Calculated properties

Within r²SCAN on r²SCAN+rVV10 geometries, reacted Mo(CO)6 (split into C5MoO5 (on O) and CO (on W)) on W(110), with half a layer of O in threefold hollows (2×1) (coverage 0.88 per nm²) (remark: other products may be lower) is found to have a work function after adsorption of 5.32 eV. Within HSE06 ΔSCF on r²SCAN+rVV10 geometries, a Cl atom (in Cl2HSi; bonded to Si; Cl-Si 2.02 Å) of reacted SiHCl3 (split into Cl2HSi (on O) and Cl (on In)) on clean bixbyite In2O3(111) surface (coverage 0.56 per nm²) (remark: its lab check passed, but had no case like this; other products may be lower) is found to have a Cl 2p3/2 BE (vs. E_vac of the adsorbate-free surface, one-point calibration to experiment) of 205.66 eV. An O atom (bonded to 2 In and 1 Ga; 2.73 Å from the defect) at interstitial H (charge -1; as a hydroxyl; nearest metals Ga at 2.4 Å, In at 2.7 Å, In at 2.8 Å, Ga at 3.0 Å and Ga at 3.1 Å) in amorphous indium-gallium oxide (1:1 In:Ga) was studied in HSE06 on r²SCAN geometries (remark: such values missed their lab check; a learned potential made the glass; it may ionize in a larger cell; metals trap two of the electrons, and in HSE06 such forms are almost never as stable as charge +1), where its ¹⁷O quadrupolar coupling constant C_Q equals 5.84 MHz. Within LAK on r²SCAN geometries, an O atom (bonded to 1 Ga and 3 Zn; 3.46 Å from the defect) at an O vacancy with one H 4.2 Å away (charge -1; as H on metal; the missing O was bonded to 4 Zn; the metals nearest to the vacant site are Zn at 1.5 Å, Zn at 1.7 Å, In at 2.1 Å, Zn at 2.7 Å and Zn at 3.3 Å) in amorphous In-Ga-Zn oxide (In:Ga:Zn = 1:1:4) (remark: such values missed their lab check; a learned potential made the glass; it may ionize in a larger cell; metals trap two of the electrons, and in HSE06 such forms are almost never as stable as charge +1) is found to have a ¹⁷O quadrupolar coupling constant C_Q of 2.19 MHz.